Simulation summary

With G0W0@ωB97X-D3(BJ)//ωB97X-D3(BJ), we obtain for gaseous Ir(iPr-amd) (name: (N,N'-diisopropylacetamidinato)iridium) (remark: not checked against measurements) a binding energy of occupied level 7 (counted from the highest, with levels of like energy grouped) of 11.5 eV, a binding energy of occupied level 8 (counted from the highest, with levels of like energy grouped) of 12.4 eV, a binding energy of occupied level 9 (counted from the highest, with levels of like energy grouped) of 12.5 eV, a binding energy of occupied level 10 (counted from the highest, with levels of like energy grouped) of 12.8 eV, a binding energy of occupied level 11 (counted from the highest, with levels of like energy grouped) of 13.1 eV and a binding energy of occupied level 12 (counted from the highest, with levels of like energy grouped) of 13.6 eV. With G0W0@ωB97X-D3(BJ)//ωB97X-D3(BJ), we obtain for gaseous i-C3F7I (name: heptafluoro-2-iodopropane) a binding energy of occupied level 7 (counted from the highest, with levels of like energy grouped) of 17.3 eV, a binding energy of occupied level 8 (counted from the highest, with levels of like energy grouped) of 17.7 eV, a binding energy of occupied level 9 (counted from the highest, with levels of like energy grouped) of 18.1 eV and a binding energy of occupied level 10 (counted from the highest, with levels of like energy grouped) of 20.0 eV. Calculations on gaseous Co(CF3)(CO)3 (name: tricarbonyl(trifluoromethyl)cobalt) with G0W0@ωB97X-D3(BJ)//ωB97X-D3(BJ) (remark: not checked against measurements; a ground state's spin is unsure) yield a binding energy of occupied level 7 (counted from the highest, with levels of like energy grouped) of 15.7 eV, a binding energy of occupied level 8 (counted from the highest, with levels of like energy grouped) of 15.8 eV, a binding energy of occupied level 9 (counted from the highest, with levels of like energy grouped) of 15.8 eV, a binding energy of occupied level 10 (counted from the highest, with levels of like energy grouped) of 16.5 eV, a binding energy of occupied level 11 (counted from the highest, with levels of like energy grouped) of 16.9 eV and a binding energy of occupied level 12 (counted from the highest, with levels of like energy grouped) of 17.4 eV. Calculations on gaseous As(OMe)3 (name: trimethoxyarsine) with G0W0@ωB97X-D3(BJ)//ωB97X-D3(BJ) yield a binding energy of occupied level 7 (counted from the highest, with levels of like energy grouped) of 14.9 eV, a binding energy of occupied level 8 (counted from the highest, with levels of like energy grouped) of 15.2 eV, a binding energy of occupied level 9 (counted from the highest, with levels of like energy grouped) of 15.4 eV, a binding energy of occupied level 10 (counted from the highest, with levels of like energy grouped) of 15.8 eV, a binding energy of occupied level 11 (counted from the highest, with levels of like energy grouped) of 16.4 eV and a binding energy of occupied level 12 (counted from the highest, with levels of like energy grouped) of 19.2 eV.